First-principles data

Compound; Case; Theory; Remark; C_Q(¹⁷O) [MHz]
low-density amorphous structure of InGaZnO4 at 5.53 grams per cubic centimetre; O atom (bonded to 2 In and 1 Zn at 1.87 to 2.14 Å), no defects, quench #5; HSE06 on r²SCAN geometries; "such values missed their lab check; a learned potential made the glass"; 3.60